Calculated properties

r2SCAN predicts that an In atom (bonded to 5 O and 1 H; to 6 O without the defect; 2.14 Å from the defect) at an O vacancy holding two H (charge 0; as two H on metals; the missing O was bonded to 2 In and 2 Zn; nearest metals In at 1.9 Å, In at 2.2 Å, Zn at 2.3 Å, Zn at 2.3 Å and Ga at 3.4 Å) in low-density a-InGaZnO4 (ρ = 5.24 g/cm³) (remark: such values missed their lab check, which had only other elements; a learned potential made the glass) has a ¹¹⁵In nuclear quadrupole coupling constant (C_Q) of -242 MHz and an EFG asymmetry parameter η of 0.79.
HSE06 on r2SCAN geometries gives an In atom (bonded to 6 O; 3.88 Å from the defect) at an O vacancy holding two H (charge 0; as two H on metals; the missing O was bonded to 2 In, 1 Ga and 1 Zn; nearest metals Ga at 2.0 Å, In at 2.4 Å, Zn at 2.4 Å, In at 2.5 Å and In at 3.2 Å) in amorphous oxide with a metal composition of In:Ga:Zn = 4:1:1 (remark: such values missed their lab check, which had only other elements; a learned potential made the glass) a ¹¹⁵In nuclear quadrupole coupling constant (C_Q) of 143 MHz.